{"formula": "YScSb", "sg": "P4/nmm", "xc": "LDA", "energy of formation [eV/atom]": -0.99}
{"formula": "AlCuIr2", "sg": "P4mm, #99", "xc": "TM", "energy of formation [eV/atom]": -0.18}
{"formula": "In3BN3P", "sg": "P3m1, #156", "xc": "SCAN", "remark": "doubtful: it includes the strain energy of another functional's geometry", "energy of formation [eV/atom]": -0.15}
{"formula": "Ga4Pb3CaO10", "sg": "P1, #1", "xc": "SevenNet-0 (machine-learned potential)", "energy of formation [eV/atom]": -1.69}
{"formula": "SnInZn2Pd4", "sg": "P4/mmm, #123", "xc": "r²SCAN+SOC", "energy of formation [eV/atom]": -0.52}
{"formula": "Ti5Rh4Ag", "sg": "P4/mmm, #123", "xc": "r²SCAN+rVV10", "energy of formation [eV/atom]": -0.61}
{"formula": "Hf3MnP4", "sg": "P3m1", "xc": "r²SCAN+rVV10", "energy of formation [eV/atom]": -1.15}
{"formula": "V2WTaC4", "sg": "P2/m, #10", "xc": "r²SCAN", "energy of formation [eV/atom]": -0.43}